K2CoO2 (space group P21/c)
functional: r2SCAN meta-GGA
formation energy: -1.37 eV per atom

Zr4TiN5 (space group I4/m)
functional: r2SCAN meta-GGA
formation energy: -1.90 eV per atom

Ni6 O24 P7 (space group #11)
functional: r²SCAN+U
formation energy: -2.07 eV per atom

Al1 Gd3 O6 (space group #36)
functional: r2SCAN meta-GGA
formation energy: -3.64 eV per atom